First-principles data

Task: estimate the GGA-PBEsol result for the (100) surface of BAlN2 (Pmn21) (4.2 Å film).
Answer: calculated energy gap 2.2 eV

Q: What does DFT-LDA give for an ultrathin sheet of ordered In0.5Ga0.5S (R3m, No. 160) (4 monolayers)?
A: The calculated energy gap is 0.9 eV.

Task: estimate the HSE06@PBE result for W2MoO9 (P-3m1, No. 164).
Answer: calculated energy gap 1.9 eV

Q: What does revPBE give for the (001) surface of MnP-type IrSi (Pnma) (9.5 Å film)?
A: The calculated energy gap is 0.0 eV.